Computed values

β-Si3N4, Hf_Si–V_N, on the N site with 3 Si neighbours at a mean 1.73 Å, net spin 1 μB at charge +2 and 0 μB at charge +1 by DD-r²SCAN (remark: one charge is never the lowest (negative U)) -> mass-weighted displacement ΔQ between the charge states (+2/+1) 4.61 amu^½ Å, largest displacement of an atom between the charge states (+2/+1) 0.73 Å
SiH2ClCH3 + Al(CH3)3 → SiH2(CH3)2 + Al(CH3)2Cl (gas-phase ligand exchange) by PW6B95-D3(BJ)//ωB97X-D3(BJ) (remark: not checked against measurements) -> activation enthalpy at 298 K (from separated reactants, singlet path) 63.6 kJ/mol